Computed values

Crystal	Space group	System	Functional	Remark	Electric dipole moment of one repeat length of step (positive for work function change ΔΦ < 0) [D]
Co	Fm-3m	open [11-2] step on the (111) surface, obtained from the unreconstructed stepped (243) surface with single-layer steps and 7.3 Å terraces	PBEsol	such dipoles came out smaller than the few measured ones	0.443